{"compound": "LaGdO2Cl2", "space_group": "P4mm, #99", "method": "r²SCAN shifted to the HSE06 gap", "onset of direct absorption at 1 per μm [eV]": 5.91, "computed onset above band gap [eV]": 0.09, "onset of direct absorption at 10 per μm [eV]": 6.05, "direct absorption at 589 nm [per μm]": 0.00, "efficiency of an ideal solar cell 0.5 μm thick by direct absorption [%]": 0.0}
{"compound": "Rb4TlI5", "space_group": "Immm, #71", "method": "r²SCAN shifted to the HSE06 gap + SOC", "onset of direct absorption at 1 per μm [eV]": 3.60, "computed onset above band gap [eV]": 0.04, "onset of direct absorption at 10 per μm [eV]": 3.68, "direct absorption at 589 nm [per μm]": 0.00, "efficiency of an ideal solar cell 0.5 μm thick by direct absorption [%]": 0.9}
{"compound": "Ba3GdIrO6", "space_group": "R-3c", "method": "r²SCAN shifted to the HSE06 gap", "onset of direct absorption at 1 per μm [eV]": 3.31, "computed onset above band gap [eV]": 0.00, "onset of direct absorption at 10 per μm [eV]": 3.46, "direct absorption at 589 nm [per μm]": 0.00, "efficiency of an ideal solar cell 0.5 μm thick by direct absorption [%]": 2.1}
{"compound": "PbO", "space_group": "Fmm2", "method": "r²SCAN+rVV10 shifted to the HSE06 gap", "onset of direct absorption at 1 per μm [eV]": 2.98, "computed onset above band gap [eV]": 0.27, "onset of direct absorption at 10 per μm [eV]": 3.46, "direct absorption at 589 nm [per μm]": 0.00, "efficiency of an ideal solar cell 0.5 μm thick by direct absorption [%]": 4.3}
{"compound": "C13H18N2O", "space_group": "P21, #4", "method": "r²SCAN+rVV10 shifted to the HSE06 gap", "onset of direct absorption at 1 per μm [eV]": 4.54, "computed onset above band gap [eV]": 0.10, "onset of direct absorption at 10 per μm [eV]": 5.77, "direct absorption at 589 nm [per μm]": 0.00, "efficiency of an ideal solar cell 0.5 μm thick by direct absorption [%]": 0.0}
{"compound": "Bi2O3", "space_group": "Pm, #6", "method": "r²SCAN shifted to the HSE06 gap", "onset of direct absorption at 1 per μm [eV]": 3.27, "computed onset above band gap [eV]": 0.49, "onset of direct absorption at 10 per μm [eV]": 3.62, "direct absorption at 589 nm [per μm]": 0.00, "efficiency of an ideal solar cell 0.5 μm thick by direct absorption [%]": 2.0}
{"compound": "(C4H4N2)(C6H2O2F4)", "space_group": "P-1, #2", "method": "r²SCAN+rVV10 shifted to the HSE06 gap", "onset of direct absorption at 1 per μm [eV]": 3.21, "computed onset above band gap [eV]": 0.36, "onset of direct absorption at 10 per μm [eV]": 5.31, "direct absorption at 589 nm [per μm]": 0.00, "efficiency of an ideal solar cell 0.5 μm thick by direct absorption [%]": 1.1}
{"compound": "Rb2SrCr2O8", "space_group": "R-3m, #166", "method": "r²SCAN shifted to the HSE06 gap", "onset of direct absorption at 1 per μm [eV]": 4.54, "computed onset above band gap [eV]": 0.18, "onset of direct absorption at 10 per μm [eV]": 4.58, "direct absorption at 589 nm [per μm]": 0.00, "efficiency of an ideal solar cell 0.5 μm thick by direct absorption [%]": 0.0}